formula; space group; system; method; CBM depth below vacuum [eV]
Hg2SeTe; Pmn21, No. 31; (100) facet, slab thickness = 9.0 Å; DFT (PBEsol); 4.50